With r2SCAN+rVV10, we obtain for ordered Tl$_2$Te$_{0.5}$Se$_{2.5}$ [I4/m] an enthalpy of formation of -0.27 eV atom⁻¹.
With r²SCAN, we obtain for Gd$_2$Si$_2$O$_7$ (gadolinium disilicate) [Pnma] (remark: the magnetic order is undecided) a maximum local magnetic moment of 6.85 Bohr magnetons, a J$_s$ of 0.00 T and an energy of the lowest non-ferromagnetic order relative to the ferromagnetic state of -1 meV per magnetic atom.
With r2SCAN+rVV10, we obtain for Hf$_2$ZrO (010) [Cc] a surface energy γ of 2.26 J m-2.
Calculations on CaMg$_{17}$Zn$_{18}$Se$_{18}$S$_{18}$ (11$\bar{2}$0) [P3m1] with r²SCAN yield an E$_{vac}$ − E$_{VBM}$ of 6.25 eV.